compound; symmetry; system; method; remark; ionization potential [eV]; observed
Mg3Zn2O5; C2/m; (100) surface, 17.1 Å film; PBE; -; 3.80; -
WSSe; P-3m1; 2D sheet, 3L; LDA; doubtful; 5.46; -
Ge4SSeTe2; Pm; 2D sheet, 2L; rev-vdW-DF2; doubtful; 4.50; -
Na2TaNbO6; R-3; (11-20) surface, 5.5 Å film; PBEsol; -; 6.04; -
ZrPtSe4; -; 2D sheet; HSE06@PBE; -; 5.30; -
TiSnS4; Imma; (110) surface, 10.2 Å film; r²SCAN; -; 6.53; -
CsI; -; thin (110)-oriented layer, approx. thickness 11 Å, K instead of the outermost Cs; HSEsol; -; 6.17; -
As2Se3; P21/c; sheet, 1 layer; LDA; -; 5.47; -
SnSiGe2; P3m1; (11-20) surface, film thickness: 4.1 Å, termination: H; PBE; -; 5.49; -
GeSi3; R3m; (11-20) surface, film thickness: 7.8 Å, termination: H; PBE; -; 4.66; -
CdSb; Pbca; (010) surface, 8.3 Å film; HSE06; -; 4.85; -
B2NP; R3m; (11-20) surface, 7.2 Å thick layer; rSCAN; -; 5.26; -
WMo3O12; Amm2; 2D sheet, 2L; PBE; doubtful; 8.06; -
Ga2Al2SiO8; C2/m; (001) surface, 22.5 Å film; PBE; -; 6.63; -
zinc-blende AlAs; F-43m; (110) surface, 10.1 Å film; PBEsol+D3(BJ)-ATM; -; 5.34; AlAs (F-43m): ionisation energy = 6 eV
rutile HfO2; P42/mnm; (100) surface, 12.1 Å film; r²SCAN; -; 8.05; -